DFT results

Ba3 Fe2 Mn1 O9 (P63mc) was studied in HSE06, where its energy of formation equals -2.1 eV/atom.

Mn4CoGa (Imm2) was studied in r2SCAN, where its density equals 7.15 g/cm³, its cohesive energy equals 3.56 eV/atom and its states at Fermi level equals 0.52 per eV per atom.

FeOCl (iron oxychloride) (Pca21) was studied in r2SCAN+rVV10, where its calculated least direct gap equals 2.06 eV.

Within r2SCAN, Ag1 Nb1 Se2 (P63/mmc) is found to have a density of 7.45 g/cm³, an energy above competing phases of 117 meV/atom and a cohesive energy of 4.23 eV/atom.

Within r2SCAN, Br2 F11 Fr5 Zr2 (C2/m) is found to have a volume of 28 Å³/atom.

Within r2SCAN, Ga1 H3 Na1 (P21/c) is found to have an energy of formation of -0.2 eV/atom.

Within r2SCAN+U, Co1 O6 Pa2 (C2/c) is found to have a net moment of 0.0 μB/atom.

Cl5 O3 P1 S1 (P1) was studied in r2SCAN+D4, where its calculated band gap equals 3.5 eV.

Cs2 F12 Li1 Mn3 (R-3m) was studied in r2SCAN, where its density equals 4.04 g/cm³, its energy above competing phases equals 9 meV/atom and its cohesive energy equals 4.29 eV/atom.

Within r2SCAN, YCo6 (P42/mnm) is found to have a density of 7.88 g/cm³, an energy above competing phases of 37 meV/atom, a cohesive energy of 4.69 eV/atom and a states at Fermi level of 0.48 per eV per atom.

Within r2SCAN+rVV10, I4 La2 Te1 (C2/m) is found to have a density of 5.78 g/cm³ and a cohesive energy of 4.17 eV/atom.

Within a learned potential, at 300 K with vibrations, on a structure that the potential relaxed and DFT didn't, As7 K4 Li3 O42 Te7 (P3) is found to have a volume at 300 K with vibrations by a learned potential of 13.96 Å³ per atom.

CsCl-type ruthenium monosilicide (Pm-3m) was studied in PBE, where its shear modulus equals 102.4 GPa and its Young's modulus equals 271 GPa.

4H-zinc sulfide was studied in PBE, where its energy of formation equals -0.8 eV/atom. Experimentally, ZnS (phase not stated) has a formation enthalpy of -205 kJ/mol (298 K).

B3 La4 Li1 N6 (Im-3m) was studied in PBE, where its density equals 5.57 g/cm³, its energy above competing phases equals 214 meV/atom, its cohesive energy equals 5.95 eV/atom and its states at Fermi level equals 0.50 per eV per atom.

Within r2SCAN, CoO2 (cobalt dioxide) (I4/m) is found to have a largest atomic moment of 0.65 μB, a magnetisation of 0.00 T and a lead of parallel spins over the best other order of -2.8 meV per magnetic atom.

Within r2SCAN+rVV10, Pb1 S4 Sn1 Sr2 (P2/m) is found to have a volume of 27 Å³/atom.

Li1 Mn4 P3 (I-4m2) was studied in a test of r2SCAN+rVV10's magnetic order (no splitting calculated), where its mean altermagnetic splitting in HSE06 equals 0.000 eV.

Within PBE, B4 Eu1 Os4 (P42/nmc) is found to have an energy of formation of -0.2 eV/atom.

Within r2SCAN, RbAuF4 (rubidium tetrafluoroaurate) (I4/mcm) is found to have a calculated band gap of 3.0 eV.

Within r2SCAN, Os1 Sb1 Se1 (P21/c) is found to have a density of 10.73 g/cm³, an energy above competing phases of -71 meV/atom and a cohesive energy of 4.64 eV/atom. As measured, it has a density of 10.89 g/cm³ (arsenopyrite type, 298 K, X-ray density).

Within PBE, SmNi3Zn2 (P6/mmm) is found to have a bulk modulus of 118 GPa.

Within PBE, B1 K1 Li2 N2 (I4/mmm) is found to have a volume of 12 Å³/atom.

NaMn2AsO (P4mm) was studied in r2SCAN, where its net moment equals 0.0 μB/atom.